Calculated properties

Bi/Na-substituted CaTiO3 in the perovskite structure (1 Ca-site Bi and 1 Ca-site Na per 8 f.u.), lowest-energy ordering sampled, stress-free Pm structure, pseudocubic axes labeled so that a ≤ b ≤ c; PBEsol on r²SCAN+rVV10 geometries (remark: not checked against measurements); mean Born effective charge of Na along a: 1.12 e; mean Born effective charge of Na along b: 1.18 e; mean Born effective charge of Na along c: 1.05 e; mean Born effective charge of Ti along a: 6.95 e; mean Born effective charge of Ti along b: 6.82 e; mean Born effective charge of Ti along c: 6.70 e